Calculated properties

harmonic transition-state theory on rev-vdW-DF2 gives the Br-transfer step from adsorbed AlBr2 to the W(110) surface, AlBr2* → AlBr* + Br* (remark: this method missed its lab check on barriers; the barrier may be far too high, as the path may not begin at the reactant's lowest pose; the path may not begin at the reactant's pose; the saddle is mainly another motion than the bond's breaking) a log10 of the backward rate constant in s⁻¹ (300 °C, per site at unit coverages) of 5.8.

harmonic transition-state theory on optB88-vdW//rev-vdW-DF2 gives the reaction of adsorbed Al(CH3)3 with adsorbed RuF5 to form adsorbed Al(CH3)3F and RuF4 on Ru(0001) (remark: the same calculation in rev-vdW-DF2 missed its lab check on barriers; a bond is so stretched that an adsorbate may be little more than its pieces; a pose with a barely broken bond is lower; a lower path, on which other bonds change too, may exist; no saddle, as the path falls straight to the products; further bonds break past the saddle) a log10 of the backward rate constant in s⁻¹ (300 °C, per site at unit coverages) of -6.0.

harmonic transition-state theory on optB88-vdW//rev-vdW-DF2 predicts that the reaction N2* → 2 N* on Si-terminated hexagonal MoSi2(10-11) (remark: the same calculation in rev-vdW-DF2 missed its lab check on barriers) has a log10 of the backward rate constant in s⁻¹ (300 °C, per site at unit coverages) of -1.3 and a log10 of the reaction probability per collision from the gas (300 °C) of -8.5.

harmonic transition-state theory on rev-vdW-DF2 gives MoOBr3* → MoOBr2* + Br* on Mo(110) precovered with 8.9 C/nm² (1.12 nm² cell) (remark: this method missed its lab check on clean surfaces' barriers; the surface itself rearranges; the layer rearranges into a higher form than its reference, and a lower one may exist; an adsorbed state may be short-lived; the layer rearranges into a lower form than its reference; the layer has a lower arrangement that the search missed; may include a further rebuilding of the surface) a log10 of the backward rate constant in s⁻¹ (300 °C, per site at unit coverages) of 2.3.

harmonic transition-state theory on optB88-vdW//rev-vdW-DF2 predicts that the reaction Ti(CH3)Cp2* → Ti(CH3)(Cp)* + (Cp)* on Si-terminated C54-TiSi2(111) (remark: the same calculation in rev-vdW-DF2 missed its lab check on barriers; the surface itself rearranges; a much lower path may exist; DFT didn't follow the whole path) has a log10 of the backward rate constant in s⁻¹ (300 °C, per site at unit coverages) of 2.9.

harmonic transition-state theory on rev-vdW-DF2 gives the H-transfer step from adsorbed AlH2I to the Cu(111) surface, AlH2I* → AlHI* + H* (remark: this method missed its lab check on barriers; an adsorbate has partly split) a log10 of the backward rate constant in s⁻¹ (300 °C, per site at unit coverages) of 11.7.

harmonic transition-state theory on RPBE//rev-vdW-DF2 predicts that the reaction Al(CH3)3F* + RhF5* → Al(CH3)2F* + Rh(CH3)F5* on Rh(111) (remark: only an estimate, as no saddle converged; further bonds break past the saddle) has a log10 of the backward rate constant in s⁻¹ (300 °C, per site at unit coverages) of -6.9.

harmonic transition-state theory on RPBE//rev-vdW-DF2 gives scission of surface-bound Al(CH3)3 into surface-bound Al(CH3)2 and CH3 on the Al/Ir termination of IrAl(110) (remark: the path may not begin at the reactant's pose; no saddle was found on the path) a log10 of the backward rate constant in s⁻¹ (300 °C, per site at unit coverages) of 10.8 and a log10 of the reaction probability per collision from the gas (300 °C) of 0.0.

harmonic transition-state theory on r2SCAN+rVV10//rev-vdW-DF2 predicts that the reaction CH3C* → CH3* + C* on Al-terminated Al3Ta(110) (remark: the same calculation in rev-vdW-DF2 missed its lab check on barriers; a lower minimum than the products' lies just after the saddle) has a log10 of the backward rate constant in s⁻¹ (300 °C, per site at unit coverages) of 2.0.

harmonic transition-state theory on optB88-vdW//rev-vdW-DF2 predicts that the IrSi(011) surface step from IrCl3* + SiCl3* to IrCl2* + SiCl4* (terminating layer Si, crystal axes b < a < c) (remark: the same calculation in rev-vdW-DF2 missed its lab check on barriers; the barrier may be far too high, as the path may not begin at the reactant's lowest pose; the path may not begin at the reactant's pose; further bonds break past the saddle) has a log10 of the backward rate constant in s⁻¹ (300 °C, per site at unit coverages) of 5.6.

harmonic transition-state theory on r2SCAN+rVV10//rev-vdW-DF2 gives the reaction SiC* → C* + Si* on Si-terminated CoSi2(111) (remark: the same calculation in rev-vdW-DF2 missed its lab check on barriers; the surface itself rearranges) a log10 of the backward rate constant in s⁻¹ (300 °C, per site at unit coverages) of 7.2.

harmonic transition-state theory on rev-vdW-DF2 predicts that the CuAl2(001) surface reaction C2H5* → C2H4* + H* (θ phase, Al-terminated slab, 10.9 at./nm² of preadsorbed O) (1.46 nm² cell) (remark: this method missed its lab check on clean surfaces' barriers; the surface itself rearranges; the layer rearranges into a higher form than its reference, and a lower one may exist; the layer has a lower arrangement that the search missed; may include a further rebuilding of the surface) has a log10 of the backward rate constant in s⁻¹ (300 °C, per site at unit coverages) of 8.4.

harmonic transition-state theory on RPBE//rev-vdW-DF2 predicts that the surface step SiI3OC(CH3)(CHC(CH3)(O))* → SiI2OC(CH3)(CHC(CH3)(O))* + I* on the Ni/Si-terminated NiSi(111) surface (remark: the barrier may be too low, as DFT didn't follow the whole path) has a log10 of the backward rate constant in s⁻¹ (300 °C, per site at unit coverages) of -3.3 and a log10 of the reaction probability per collision from the gas (300 °C) of -7.5.

harmonic transition-state theory on RPBE//rev-vdW-DF2 predicts that the SiF2I2* → SiF2I* + I* step on ruthenium/silicon-terminated CsCl-type RuSi(110) (remark: it probably has a faster way to split) has a log10 of the backward rate constant in s⁻¹ (300 °C, per site at unit coverages) of -4.1 and a log10 of the reaction probability per collision from the gas (300 °C) of -8.7.

harmonic transition-state theory on rev-vdW-DF2 gives the elementary step Al(CH3)2Cl* + CoCl2* → Al(CH3)2Cl2* + CoCl* on Al/Co-terminated CoAl(110) (remark: this method missed its lab check on barriers; a bond is so stretched that an adsorbate may be little more than its pieces; a pose with a barely broken bond is lower; the program warned about an electronic state; close to its periodic image, so may depend on the cell's size; only an estimate, as no saddle converged) a log10 of the backward rate constant in s⁻¹ (300 °C, per site at unit coverages) of 4.1.

harmonic transition-state theory on r2SCAN+rVV10//rev-vdW-DF2 gives dissociation of adsorbed WOF2 into WF2* and O* on Si-terminated t-WSi2(112) (tetragonal) (remark: the same calculation in rev-vdW-DF2 missed its lab check on barriers; the surface itself rearranges) a log10 of the backward rate constant in s⁻¹ (300 °C, per site at unit coverages) of 1.0.

harmonic transition-state theory on optB88-vdW//rev-vdW-DF2 gives loss of one H atom from adsorbed Ti(CH3) to the surface, forming Ti(CH2)* and H*, on Al-terminated Al3Ti(110) (remark: the same calculation in rev-vdW-DF2 missed its lab check on barriers; the program warned about an electronic state; the barrier may be too low, as DFT didn't follow the whole path) a log10 of the backward rate constant in s⁻¹ (300 °C, per site at unit coverages) of 7.8.

harmonic transition-state theory on rev-vdW-DF2 predicts that the conversion of hexafluoroacetylacetonate and H2O2 to hexafluoroacetylacetone (enol) and OOH on iridium (111) (all species adsorbed) (Hhfac: hexafluoroacetylacetone (enol), hfac: hexafluoroacetylacetonate) (remark: this method missed its lab check on barriers) has a log10 of the backward rate constant in s⁻¹ (300 °C, per site at unit coverages) of 12.8.

harmonic transition-state theory on rev-vdW-DF2 predicts that MoO2(NH)Br* → MoO2Br* + NH* on the Mo/N-terminated β-Mo2N(001) surface (remark: this method missed its lab check on barriers) has a log10 of the backward rate constant in s⁻¹ (300 °C, per site at unit coverages) of 4.1.

harmonic transition-state theory on rev-vdW-DF2 predicts that the reaction Sc(CH3CH(CH2)CH3)Cp2* + H* → ScCp2* + CH3CH(CH3)CH3* on Al/Sc-terminated Al3Sc(111) (remark: this method missed its lab check on barriers) has a log10 of the backward rate constant in s⁻¹ (300 °C, per site at unit coverages) of -3.0.

harmonic transition-state theory on optB88-vdW//rev-vdW-DF2 predicts that CHCHCCHCH* decomposition to CHCHC* + C2H2* on an Si-terminated PtSi(011) slab with axes labelled so that b < a < c (remark: the same calculation in rev-vdW-DF2 missed its lab check on barriers; a lower minimum than the products' lies just after the saddle) has a log10 of the backward rate constant in s⁻¹ (300 °C, per site at unit coverages) of 1.3.

harmonic transition-state theory on RPBE//rev-vdW-DF2 predicts that the surface step SiI3OC(CH3)(CHC(CH3)(O))* → SiI2OC(CH3)(CHC(CH3)(O))* + I* on the Co/Si-terminated CoSi(100) surface (remark: an adsorbate has partly split) has a log10 of the backward rate constant in s⁻¹ (300 °C, per site at unit coverages) of -2.8.

harmonic transition-state theory on RPBE//rev-vdW-DF2 predicts that the reaction C6H6* → cyclo[CCHCHCHCHCH]* + H* on Al-terminated γ-TiAl(110) has a log10 of the backward rate constant in s⁻¹ (300 °C, per site at unit coverages) of 4.5 and a log10 of the reaction probability per collision from the gas (300 °C) of -15.5.

harmonic transition-state theory on RPBE//rev-vdW-DF2 predicts that loss of one Cl atom from adsorbed SiCl4 to the surface, forming SiCl3* and Cl*, on Si-terminated Mo3Si(110) (remark: DFT didn't follow the whole path) has a log10 of the backward rate constant in s⁻¹ (300 °C, per site at unit coverages) of 0.0 and a log10 of the reaction probability per collision from the gas (300 °C) of -12.0.

harmonic transition-state theory on rev-vdW-DF2 predicts that H abstraction from adsorbed SiH3OC(CH3)(CHC(CH3)(O)), giving SiH2OC(CH3)(CHC(CH3)(O))* + H*, on Pt(111) (remark: this method missed its lab check on barriers; it probably has a faster way to split; the saddle is mainly another motion than the bond's breaking) has a log10 of the backward rate constant in s⁻¹ (300 °C, per site at unit coverages) of -3.1 and a log10 of the reaction probability per collision from the gas (300 °C) of 0.0.

harmonic transition-state theory on r2SCAN+rVV10//rev-vdW-DF2 predicts that loss of one Br atom from adsorbed TaBr4 to the surface, forming TaBr3* and Br*, on Si-terminated TaSi2(10-12) (remark: the same calculation in rev-vdW-DF2 missed its lab check on barriers; the surface itself rearranges) has a log10 of the backward rate constant in s⁻¹ (300 °C, per site at unit coverages) of 5.3.

harmonic transition-state theory on RPBE//rev-vdW-DF2 gives the reaction Si2H6* → SiH3SiH2* + H* on Ni-terminated δ-Ni2Si(100) (axes b < a < c) (remark: a bond is so stretched that an adsorbate may be little more than its pieces; it probably has a faster way to split) a log10 of the backward rate constant in s⁻¹ (300 °C, per site at unit coverages) of 11.9.

harmonic transition-state theory on rev-vdW-DF2 gives the reaction Ti(Cp)* + H* → Ti* + CpH* on Si-terminated TiSi(210) (axes b < c < a) (remark: this method missed its lab check on barriers; only an estimate, as no saddle converged) a log10 of the backward rate constant in s⁻¹ (300 °C, per site at unit coverages) of 8.5.

harmonic transition-state theory on r2SCAN+rVV10//rev-vdW-DF2 gives loss of one Cl atom from adsorbed Al(CH3)3Cl to the surface, forming Al(CH3)3* and Cl*, on Al-terminated RuAl(100) (remark: the same calculation in rev-vdW-DF2 missed its lab check on barriers) a log10 of the backward rate constant in s⁻¹ (300 °C, per site at unit coverages) of 11.0.